formula & space group & theory & remark & energy per atom referenced to the P3121 structure [meV/atom] \\
\hline
Se & C2/m, No. 12 & PET-OMAD-S (machine-learned potential) & doubtful: it includes the strain energy of another functional's geometry & 90.63 \\
rutile (TiO2) & - & DFT-PBE & - & -22.50 \\